DFT results

r²SCAN run on Ti4NbS8 (titanium niobium sulfide) [R-3m] finished: resistivity × MFP, worst axis = 24.2 ×10⁻¹⁶ Ω m², transport spin polarization = -17 %
r²SCAN run on Eu2Ni2Br (europium nickel bromide) [P-6m2] finished: cell volume per atom = 24 A^3/atom
r²SCAN run on Zr-Co-Au compound ZrCoAu [Cmcm] finished: cell volume per atom = 17 A^3/atom
r2SCAN+rVV10 run on I2N2Pb [C2/m] finished: principal component of the electric field gradient at the lead site = 0.88 ×10²¹ V/m², EFG asymmetry parameter η at the Pb site = 0.24, principal component of the electric field gradient at the nitrogen site = -11.5 ×10²¹ V/m², EFG asymmetry parameter η at the N site = 0.00, magnitude of the N quadrupole coupling constant = 5.69 MHz, N NQR frequency ν_NQR (highest line) = 4.27 MHz
r²SCAN run on La-Pd-Zn compound La6PdZn5 [Cmmm] finished: intraband plasma frequency = 2.92 eV, √⟨v_F²⟩ = 3.04 ×10⁵ m/s, λ × ρ_0 = 21.0 ×10⁻¹⁶ Ω m², lowest plasma frequency ω_p = 2.83 eV, maximum plasma energy ħω_p = 3.02 eV, resistivity scaling figure of merit ρλ for the best axis = 19.9 ×10⁻¹⁶ Ω m²
r2SCAN with spin–orbit coupling run on C16H16 [P21/c] finished: valence-band spin splitting = 0.00 meV, valence-band spin-splitting coefficient α = 0.00 eV Å, spin splitting Δ_CB = 0.00 meV, spin-splitting parameter α of the conduction band = 0.00 eV Å
HSE06 run on BiCoSnO5 (bismuth cobalt tin oxide) [C2/c] finished: largest absolute integrated magnetization in any Co atomic sphere = 2.90 μ_B, largest absolute integrated magnetization in any O atomic sphere = 0.20 μ_B
r²SCAN run on Ca6RhPd5 [Cmmm] finished: intraband plasma frequency = 3.57 eV, √⟨v_F²⟩ = 5.46 ×10⁵ m/s, λ × ρ_0 = 22.2 ×10⁻¹⁶ Ω m², lowest plasma frequency ω_p = 3.37 eV, maximum plasma energy ħω_p = 3.69 eV, resistivity scaling figure of merit ρλ for the best axis = 20.8 ×10⁻¹⁶ Ω m²
r²SCAN run on Li-Cd-Pb compound Li2CdPb [Fm-3m] (remark: metallic, and in good metals electrons carry most of the heat) finished: ratio of bulk to shear moduli (K/G) = 2.43, longitudinal speed of sound = 2.82 km s⁻¹, shear sound velocity = 1.45 km s⁻¹, Debye-averaged speed of sound = 1.63 km s⁻¹, Debye characteristic temperature = 180 K, minimum phonon thermal conductivity = 0.44 W/mK
r²SCAN run on Y-Ni-Pt compound Y4Ni3Pt [Pmm2] finished: unscreened Drude plasma frequency ħω_p = 4.04 eV, smallest principal Drude plasma energy ħω_p = 2.62 eV, lowest-energy plasmon = 12.98 eV, plasmonic figure of merit −ε′/ε″ at 633 nm = 0.21, solar absorptance α_s (opaque) = 40 %, luminous transmittance of a 10 nm thick film = 25 %
r2SCAN with spin–orbit coupling run on Fe-Pd-Pt compound Fe6PdPt5 [Immm] finished: magnetic anisotropy constant K = 9.11 MJ/m³, anisotropy energy E_ani = 1.6 meV per magnetic atom, magnetic anisotropy field H_K = 15 T, dimensionless magnetic hardness (κ) = 2.26, upper bound on (BH)_max = 447 kJ/m³, net spin magnetization = 1.50 T
r²SCAN run on Y2Mn12P7 (yttrium manganese phosphide) [P-6] (remark: metallic, and in good metals electrons carry most of the heat) finished: ratio of bulk to shear moduli (K/G) = 1.14, longitudinal speed of sound = 5.70 km s⁻¹, shear sound velocity = 3.62 km s⁻¹, Debye-averaged speed of sound = 3.98 km s⁻¹, Debye characteristic temperature = 490 K, minimum phonon thermal conductivity = 1.2 W/mK
r²SCAN run on Zr3Ni7P4 (zirconium nickel phosphide) [C2/m] finished: cell volume per atom = 13 A^3/atom
r2SCAN+rVV10 run on Cs3Pb2Br3Cl4 [Immm] finished: b-axis hole mass m_h,b = 0.21 m₀, hole effective mass along the a axis = 0.26 m₀
r²SCAN run on Ru-Ir-Zn-Ga compound RuIrZnGa [F-43m] finished: bulk modulus = 230 GPa
r²SCAN run on Y-Co-Cu compound Y2Co15Cu2 [R-3m] finished: J_s = 1.22 T, Fermi-level spin polarization = -55 %
r²SCAN run on Sc-Ni-Zn compound ScNi6Zn6 [Immm] finished: enthalpy of formation = -0.3 eV/atom
r²SCAN run on Sc4Nb2Ga3N3 (scandium niobium gallium nitride) [C2/c] finished: partial DOS of Sc 3d states at E_F per eV and Sc atom = 0.26, partial DOS of Nb 4d states at E_F per eV and Nb atom = 0.43, partial DOS of Ga 4s states at E_F per eV and Ga atom = 0.022, partial DOS of Ga 4p states at E_F per eV and Ga atom = 0.18, partial DOS of N 2p states at E_F per eV and N atom = 0.040
r2SCAN+U+rVV10 run on Cs2HgMoCl6 [R-3m] finished: enthalpy of formation = -1.5 eV/atom
r²SCAN run on YZrAg [Cmcm] finished: 11 component of the elastic stiffness tensor in Voigt notation = 101 GPa, 12 component of the elastic stiffness tensor in Voigt notation = 57.2 GPa, 13 component of the elastic stiffness tensor in Voigt notation = 56.3 GPa, 22 component of the elastic stiffness tensor in Voigt notation = 135 GPa, 23 component of the elastic stiffness tensor in Voigt notation = 43.9 GPa, 33 component of the elastic stiffness tensor in Voigt notation = 141 GPa
r²SCAN run on LiCmOSe [P4/nmm] finished: hole effective mass in the ab plane = 0.79 m₀, hole eff. mass (c direction) = 2.0 m₀
r²SCAN run on HfAl2Ge (hafnium aluminum germanide) [I4/mmm] finished: G = 73.1 GPa, elastic modulus = 182 GPa, Poisson's ratio (μ) = 0.24, ρ_calc = 7.50 g cm⁻³, bulk modulus B = 117 GPa, Ranganathan–Ostoja-Starzewski anisotropy index = 0.65
r²SCAN run on CN2O2Yb2 [P-3m1] finished: absolute value of the spin moment μ_S at the Yb site (SOC included) = 0.86 μ_B, net spin magnetic moment including spin–orbit interaction = 1.83 μB per formula unit
r2SCAN with spin–orbit coupling run on CsNaO4Se [P63] finished: valence-band spin splitting = 4 meV, spin splitting Δ_CB = 0.00 meV